DFT results

r²SCAN gives BaAgHgGa$_3$ in P6$_3$/mmc an isotropic aggregate V$_S$ of 1.778 km s⁻¹ and a Debye temperature derived from elastic moduli of 209.1 K.